First-principles data

| Compound | Symmetry | Case | Theory | Remark | Result |
|---|---|---|---|---|---|
| K2BF6 | Cm | - | r2SCAN+rVV10 | - | near-Fermi-level density of states (DOS, window half-width ≈ 0.2 eV) 0.498 states/eV per atom |
| ScZrCu4Ga2 | P-6m2 | (11-20) surface, 10.4 Å film | HSE06 | - | near-Fermi-level density of states (DOS, window half-width ≈ 0.2 eV) 0.497 states/eV per atom |
| α-molybdenum diboride | - | - | LDA | - | near-Fermi-level density of states (DOS, window half-width ≈ 0.2 eV) 0.489 states/eV per atom; average electron speed at the Fermi level 6.489 10⁵ m/s |
| tetragonal Pd₈Te | I4/mmm | (110) facet, 11.7 Å thick | PBEsol | - | near-Fermi-level density of states (DOS, window half-width ≈ 0.2 eV) 1.095 states/eV per atom |
| trigonal HfCo₂P₂ | P3̄m1 | (101̄1) facet, 13.9 Å thick | vdW-DF-cx | - | near-Fermi-level density of states (DOS, window half-width ≈ 0.2 eV) 0.900 states/eV per atom |
| tetragonal CaNiAsN | P4/nmm | - | LDA | - | near-Fermi-level density of states (DOS, window half-width ≈ 0.2 eV) 0.439 states/eV per atom |
| trigonal BaYPt₂P₂ | P3̄m1 | (112̄0) facet, 8.2 Å thick | r2SCAN+D3(BJ)-ATM+SOC | doubtful | near-Fermi-level density of states (DOS, window half-width ≈ 0.2 eV) 0.661 states/eV per atom |
| Ag2AsS3 | Imm2 | (010) surface, 5.7 Å film | r2SCAN+D3(BJ)-ATM | - | near-Fermi-level density of states (DOS, window half-width ≈ 0.2 eV) 0.171 states/eV per atom |
| tetragonal Ag₄Si | P4̄2₁c | (001) facet, 8.6 Å thick | HSE06 | - | near-Fermi-level density of states (DOS, window half-width ≈ 0.2 eV) 0.239 states/eV per atom |
| hexagonal Sc₃RhIn₃Sn₂ | P6̄2m | (101̄0) facet, 12.7 Å thick | r²SCAN | - | near-Fermi-level density of states (DOS, window half-width ≈ 0.2 eV) 0.475 states/eV per atom |
| CoGaGe | - | (110)-oriented film, ≈10-Å-thick layer with the outermost Co substituted by Fe, indices in the ordered crystal's lattice basis | AM05 | - | near-Fermi-level density of states (DOS, window half-width ≈ 0.2 eV) 0.800 states/eV per atom; spin polarization P close to the Fermi level -26.31 %; largest local spin magnetic moment μ_spin 1.741 Bohr magnetons |
| rhombohedral Co₃Ni₂ | R3̄m | (101̄1) facet, 6.3 Å thick | PBEsol | - | near-Fermi-level density of states (DOS, window half-width ≈ 0.2 eV) 1.323 states/eV per atom; spin polarization P close to the Fermi level -76.50 %; largest local spin magnetic moment μ_spin 1.873 Bohr magnetons |